First-principles data

Q: What does PBEsol (partly with r2SCAN force constants) + T-matrix and Boltzmann transport give for Pt on the Si site (Pt_Si) in β-trisilicon tetranitride (charge state -4, off-center Pt, free-carrier scattering neglected, defect concentration 1×10²⁰ cm⁻³, 300 K, RTA) (remark: the same calculation in r2SCAN missed its lab check on dopants that give free carriers; the defect's scattering is probably a little low; this method makes the pure crystal's conductivity far too high)?
A: The phonon frequency (below which 50% of the heat is carried) is 4.8 THz and the phonon mean free path (below which 50% of the heat is carried) is 29 nm.

Task: estimate the rev-vdW-DF2 result for the elementary step CH3CO* → CH3C* + O* at the Al/Co-terminated (110) surface of CoAl (remark: not checked against measurements).
Answer: reaction energy (each species adsorbed separately) -0.76 eV

Q: What does r2SCAN+rVV10//rev-vdW-DF2 give for the elementary step AlHCl* + * → AlH* + Cl* on Rh(111) (remark: the same calculation in rev-vdW-DF2 missed its lab check; a bond is so stretched that an adsorbate may be little more than its pieces; the barrier may be far too high, as the path may not begin at the reactant's lowest pose; the slab's lower magnetic state isn't used)?
A: The activation barrier from the adsorbed reactant is 1.03 eV.

Task: estimate the rev-vdW-DF2 result for B-covered W(110) surface (atomic B adlayer) (supercell area of 1.14 nm²) (remark: lies above a mixture of thinner and denser layers in rev-vdW-DF2).
Answer: mean formation energy per adsorbate (2.6 per nm², against BH3(g) and H2(g)) -1.45 eV, mean formation energy per adsorbate (10.5 per nm², against BH3(g) and H2(g)) -1.50 eV, mean formation energy per adsorbate (14.1 per nm², against BH3(g) and H2(g)) -1.46 eV and mean formation energy per adsorbate (22.0 per nm², against BH3(g) and H2(g)) -1.42 eV

Task: estimate the ωB97M-V//ωB97X-D3(BJ) result for the gas-phase dissociative ionization e⁻ + SiCpCl3 → SiCpCl2⁺ + Cl + 2 e⁻ (remark: not checked against measurements).
Answer: thermochemical threshold energy at 0 K 11.20 eV

Q: What does B3LYP-D4/C-PCM with 12 explicit outer waters give for the [Zr(NO2)(OH)3(H2O)2] species in an aqueous medium (octahedral, singlet, ligand bound by 1 O; ligand, in any protonation state: nitrite)?
A: The mean bond length from Zr to the ligand's O is 2.298 Å, the mean bond length from Zr to hydroxide is 2.008 Å, the mean bond length from Zr to water is 2.273 Å, the number of hydrogen bonds donated to the outer waters is 7 and the number of hydrogen bonds accepted from the outer waters is 5.

Q: What does a collision-limit estimate on ωB97M(2)//PBE0-D3(BJ) with Lindemann falloff give for the gas-phase reaction Cu(P(CH3)3)(acac) → Cu(acac) + P(CH3)3 (acac: acetylacetonate) (remark: not checked against measurements)?
A: The log10 of an upper bound on the rate constant in s⁻¹ (300 °C, in 100 Pa of N2) is 0.6.

Q: What does HSE06 give for wz-AlN with B on 25% of all cation sites, added plane by plane to adjacent (0001) layers (fully relaxed Al36B12N48 supercell, single-domain) (remark: not checked against measurements)?
A: The elastic constant C11 is 357 GPa, the elastic constant C12 is 116 GPa, the elastic constant C13 is 117 GPa, the elastic constant C33 is 414 GPa and the elastic constant C44 is 115 GPa.

Task: estimate the RPBE//rev-vdW-DF2 result for the reaction 6 Zn(C2H5)2(g) + 2 MoOF4(g) → Mo(s) + MoO2F2(g) + 6 Zn(C2H5)F(g) + 3 C2H4(g) + 3 C2H6(g) (remark: this method missed its lab check, putting depositions too far uphill).
Answer: electronic reaction energy -1.10 eV, reaction free energy with each gas at 1 bar (200 °C) -4.64 eV, reaction free energy with each gas at 1 bar (300 °C) -5.34 eV and reaction free energy with each gas at 1 bar (400 °C) -6.01 eV

Task: estimate the PBEsol at r2SCAN's lattice result for C on Si's site next to interstitial Ni in diamond cubic Si [Fd-3m] (charge 0, Cs symmetry, local vibrational mode: the 3rd highest of 3 found about its light atoms) (remark: further local modes may be missing).
Answer: harmonic wavenumber (64-site cell, one k-point) 601 cm-1

Task: estimate the HSE06 on r2SCAN+rVV10 geometries result for a substrate-free Hf0.5Zr0.5O2 film 8 cation layers thick, cut parallel to the (112) plane of the tetragonal P42/nmc crystal (clean film at a biaxial strain of +1.5%, Hf planes alternating with Zr planes, indexed to a 3.6 × 3.6 × 5.2 Å bulk cell) (remark: not checked against measurements).
Answer: energy of the equally strained crystal that it was cut from relative to the bulk monoclinic (P21/c) phase without strain 138.0 meV per cation

Q: What does r2SCAN with spin–orbit coupling + Boltzmann transport with a constant relaxation time give for RhLa [Cmcm, #63] (DFT-r2SCAN optimised structure, a_0 < c_0 < b_0) (remark: the same calculation in r2SCAN missed its lab check on Hall coefficients for a constant mean free path)?
A: The ordinary weak-field Hall coefficient at 295 K (negative if electron-like) (field along a) is -4.99 ×10⁻¹⁰ m³/C, the ordinary weak-field Hall coefficient at 295 K (negative if electron-like) (field along b) is 7.34 ×10⁻¹⁰ m³/C, the ordinary weak-field Hall coefficient at 295 K (negative if electron-like) (field along c) is -29.3 ×10⁻¹⁰ m³/C and the ordinary weak-field Hall coefficient at 295 K (negative if electron-like) (averaged over directions) is -9.00 ×10⁻¹⁰ m³/C.

Task: estimate the r2SCAN-D4//PBE0-D3(BJ) result for the gas-phase reaction Te(NEtMe)2 → TeH(NEtMe) + MeN=CHMe (remark: not checked against measurements).
Answer: reaction enthalpy at 298 K 49.4 kJ/mol

Task: estimate the transition-state theory on ωB97M-V//PBE0-D3(BJ) result for the gas-phase reaction InMe2(NEtMe) → InHMe2 + MeN=CHMe (remark: not checked against measurements).
Answer: log10 of the high-pressure rate constant in s⁻¹ (200 °C) -2.0, log10 of the high-pressure rate constant in s⁻¹ (300 °C) 0.6 and log10 of the high-pressure rate constant in s⁻¹ (400 °C) 2.5

Task: estimate the RPBE result for a coherent epitaxial Ta film on V(100) (remark: the same calculation in r2SCAN+rVV10 missed its lab check on wetting; the slab's magnetism may be an artefact).
Answer: energy per atom to add monolayer 1 from the unstrained bulk metal (negative if it wets) 0.08 eV, energy per atom to add monolayer 2 from the unstrained bulk metal 0.32 eV, energy per atom to add monolayer 3 from the unstrained bulk metal 0.22 eV, change in surface energy from the first monolayer, against the bulk metal 0.14 J/m², binding energy per atom of the first monolayer against free atoms (positive if bound) 7.40 eV and energy per atom to bury the first monolayer under the substrate's top layer 0.30 eV

Q: What does PBEsol ΔSCF on r2SCAN+rVV10 geometries give for a surface O atom (bonded to Si, and to Ta of the adsorbate; 0.1 Å above the adsorbate-free surface's top heavy atom) beside the adsorbed product of the step O-H* + Ta(NMe2)5 → O-Ta(NMe2)4* + HNMe2 on low-cristobalite SiO2 (101) facet terminated by single silanols at 4.9/nm² (θ = 0.61 nm⁻²) (remark: its lab check passed, but had no case like this; the product may have lower forms)?
A: The core-level O 1s binding energy (from the vacuum level of the adsorbate-free surface, calibrated to one measured line) is 536.07 eV and the core-level O 1s binding-energy shift (relative to the substrate's own line) is -1.88 eV.

Task: estimate the LAK on r2SCAN geometries result for a Zn atom (bonded to 4 O at 1.94 to 1.99 Å) (the lower in coupling of 2 such) in amorphous In-Ga-Zn oxide (In:Ga:Zn = 1:1:4) (defect-free, quenched sample 3) (remark: such values missed their lab check; a learned potential made the glass; the sign means little, as η is near 1).
Answer: quadrupole coupling C_Q of ⁶⁷Zn 12.1 MHz

Task: estimate the RPBE ΔSCF on r2SCAN+rVV10 geometries result for an F atom (in F5W; bonded to W, and to Al of the surface; one of 2 alike) of reacted WF6 (split into F5W (on Al) and F (on Al)) on clean (111) surface of aluminum (θ = 0.91 nm⁻²) (remark: not checked against measurements; other products may be lower).
Answer: core-level F 1s binding-energy shift (relative to F bonded to W in gaseous WF6, after adding the adsorbate-free surface's work function) -4.47 eV

Q: What does HSE06 on r2SCAN geometries give for an O atom (bonded to 3 In and 1 Zn; 2.95 Å from the defect) at an O vacancy holding two H (charge +2; as one H on metal and a hydroxyl; the missing O was bonded to 3 In and 1 Zn; nearest metals Zn at 2.1 Å, In at 2.1 Å, In at 2.2 Å, In at 2.7 Å and Zn at 2.8 Å) in amorphous oxide of In and Zn in the atomic ratio 1:3 (remark: such values missed their lab check; a learned potential made the glass)?
A: The quadrupole coupling C_Q of ¹⁷O is -4.31 MHz.

Q: What does GGA-PBEsol give for wz-Al0.67Sc0.33N with a cation-site Ga concentration of 16.7% ((0001) epitaxial film, +3% biaxial strain, alloy modeled by one Al24Sc16Ga8N48 SQS) (remark: the same calculation in r2SCAN+rVV10 missed its lab check)?
A: The electromechanical coupling kt² is 38.8 %.

Task: estimate the ωB97M-V//ωB97X-D3(BJ) result for the breakup of the free LaH2(NH2)⁻ ion into separated LaH2 and NH2⁻ fragments (remark: not checked against measurements).
Answer: dissociation energy at 0 K 4.07 eV

Q: What does LAK on r2SCAN geometries give for an O atom (bonded to 2 In and 1 Ga; 2.88 Å from the defect) at interstitial H (charge -1; as H on metal; nearest metals Zn at 1.7 Å, In at 1.9 Å, Ga at 2.4 Å, Zn at 3.2 Å and In at 3.3 Å) in amorphous 3:1:2 indium-gallium-zinc oxide (remark: such values missed their lab check; a learned potential made the glass; usually not the lowest form at this charge)?
A: The quadrupole coupling C_Q of ¹⁷O is 4.00 MHz.

Q: What does ωB97X-D3(BJ) give for gaseous FeCpCl(CO) (name: carbonylchloro(cyclopentadienyl)iron) (remark: a ground state's spin is unsure)?
A: The zero-point energy is 2.575 eV.

Q: What does rev-vdW-DF2 on r2SCAN+rVV10 geometries give for lone Nb atom on a substrate-free pristine 1T-SnS2 single layer (remark: not checked against measurements; may not be converged; a trap on the path costs more to leave; assumes that the spin changes freely)?
A: The barrier to pass through the sheet from where it lands is 1.16 eV.